crystal & symmetry & functional & remark & result \\
\hline
Sr4RuPd & C2/c & DFT (r2SCAN) & - & root-mean-square band velocity at EF 3.29 10⁵ m/s; ωp,a 2.14 eV; b-axis plasma frequency 1.52 eV; plasma frequency ωp along c 2.94 eV \\
orthorhombic LiNiZn3 & Cmcm, No. 63 & DFT (r2SCAN) & - & bulk modulus B 101 GPa \\
monoclinic AgTa3O8 & P2_1/c, No. 14 & DFT (r2SCAN) & - & lattice thermal conductivity along the a axis at room temperature from the Boltzmann transport equation with r2SCAN 2.25 W/mK; b-axis κl at room temperature obtained by solving the BTE with the r²SCAN functional 3.35 W/mK; κL,c(300 K) from DFT (r2SCAN) + phonon BTE 1.82 W/mK; κ-weighted median phonon MFP (r2SCAN, BTE, 300 K) 22.3 nm; r2SCAN-BTE orientationally averaged lattice thermal conductivity at room temperature in the isotopically pure limit 2.43 W/mK; proportion of heat-carrying phonon scattering due to four-phonon interactions in an r2SCAN BTE calculation at room temperature 6.2 % \\
K2NiF4-type Ba2RuO4 & I4/mmm, No. 139 & DFT (r2SCAN) & - & formation energy -2.26 eV atom⁻¹ \\
(4 0 -1) monoclinic Ge2AsTe4 surface & C2/m, No. 12 & r2SCAN+rVV10 & - & E_vac − EF 4.74 eV \\
HoTl & Pm-3m & DFT (r2SCAN) & 4f moments left out & magnetic moment per atom 0.00 μB/atom \\
monoclinic Au2TeS & Cm, No. 8 & hybrid DFT (HSE06) & - & computed VBM–CBM gap 0.15 eV \\
monoclinic NaGeTaO5 & C2/c, No. 15 & hybrid DFT (HSE06) & - & computed VBM–CBM gap 5.14 eV \\
Sb3Te2 & P-3m1 & DFT (r2SCAN) & - & bulk modulus B 26 GPa \\
LiNbO3-type magnesium titanate & - & DFT (r2SCAN) & - & lattice thermal conductivity along the a axis at 600 K from the Boltzmann transport equation with r2SCAN 6.22 W/mK; b-axis κl at T = 600 K obtained by solving the BTE with the r²SCAN functional 6.22 W/mK; κL,c(600 K) from DFT (r2SCAN) + phonon BTE 5.83 W/mK; κ-weighted median phonon MFP (r2SCAN, BTE, 600 K) 12.3 nm; r2SCAN-BTE orientationally averaged lattice thermal conductivity at 600 K in the isotopically pure limit 6.11 W/mK; proportion of heat-carrying phonon scattering due to four-phonon interactions in an r2SCAN BTE calculation at 600 K 8.2 % \\
(1 0 1) orthorhombic LiRhGeO4 surface & Imma, No. 74 & DFT (r2SCAN) & - & ionization energy 5.50 eV \\
orthorhombic calcium thiogallate (CaGa2S4) & Cccm, No. 66 & r2SCAN+rVV10 & - & formation energy -1.31 eV atom⁻¹ \\